Simulation summary

Compound & Space group & Theory & Volume [Å3/atom] \\
\hline
Pd$_3$In & Pm$\bar{3}$m & r2SCAN meta-GGA & 16.0 \\